Simulation summary

Within r2SCAN with HSE06 band edges, a tantalum interstitial in sinoite (disilicon dinitride oxide) (remark: a lower state may be missing; such peaks were too low in GaN) is found to have an emission peak if radiative (hole capture at charge 0) of 2.19 eV. Within r2SCAN+rVV10 with HSE06 band edges, molybdenum-site arsenic in hexagonal molybdenum ditelluride (remark: such peaks were too low in GaN; this method missed its lab check on levels) is found to have an emission peak if radiative (hole capture at charge -1) of 0.62 eV.